polar orthorhombic (Pca21) ZrO2 with Ge on 9.38% of the cation sites, 0 GPa, Zr29Ge3O64 quasirandom supercell, single configuration, single domain, 1-axis on the long axis, 3-axis on the polarization vector as defined from cubic fluorite by r²SCAN+rVV10 (remark: the polar phase is strongly distorted) -> clamped-ion contribution to the piezoelectric constant e33 0.52 C/m2, internal-strain part of the piezoelectric stress constant e33 -2.79 C/m2, frozen-ion elastic constant C33 443 GPa